Calculated properties

## F-terminated α-cristobalite SiO2(101) (4.9 F nm⁻²), etch step (*O)3SiF + HF(g) + HF(g) → (*O)2SiF2 + *OH + HF(g) (HF breaking the Si-O back bond, with a second HF as the proton's relay), 1.63 nm² slab model
rev-vdW-DF2//r²SCAN+rVV10 results
remark: not checked against measurements
total binding energy of the two coadsorbed reactants relative to the free molecules and surface (negative if bound): -0.61 eV
ΣE(isolated products) − ΣE(isolated reactants): 0.19 eV
reaction energy ΔE at the most favourable site found (isolated reactants to isolated products): -0.30 eV
energy of the adsorbed products relative to the separated reactants: -0.12 eV